First-principles data

At the r2SCAN with a full core hole level, an O atom (neighbours Ga at 1.83 Å (which has 4 O), Ga at 1.92 Å (4 O), In at 2.36 Å (6 O), Zn at 2.42 Å (5 O)) in a-InGaZnO (In:Ga:Zn = 2:3:1) (pristine, quenched model 7, 1 eV broadening, energies calibrated against the measured ZnO peak) (remark: such values missed their lab check; a learned potential made the glass) shows an O K-edge absorption onset at a cross section of 0.25 Mb of 532.48 eV, an intensity-weighted mean energy of the O K-edge absorption (528–548 eV) of 538.12 eV, a location of the 1st of 3 maxima in the O K-edge absorption cross-section of 534.3 eV, an O K-edge XAS peak position (peak 2 of 3) of 536.6 eV and an energy position of peak 3 of 3 in the O K-edge absorption spectrum of 540.9 eV.